Simulation summary

r²SCAN predicts that Nb3Mn2Al3 (Immm, orthorhombic) has a net magnetization of 0.00 μB per atom.